At the TASK level, interstitial-type H defect near the interface of a monoclinic HfO$_{2}$(001) layer on non-crystalline SiO$_{2}$ (on the a-SiO$_{2}$ side, 4.4 Å from interface 2, bonds: 1 O at charge +1, 1 Si at charge -1) (remark: one site in one model; its depth differs with its charge; the same calculation in HSE06 missed its lab check) shows a transition level above valence band of monoclinic HfO2 (+1/-1) of 2.98 eV.